First-principles data

the reaction CH3CH(CH3)OH* → CH3CH(CH2)OH* + H* on Ru(0001) precovered with 5.9 Cl per nm², 1.02 nm² cell by RPBE//rev-vdW-DF2 (remark: any barrier to entering the layer is left out) -> saddle-point energy with respect to the gaseous reactant 1.13 eV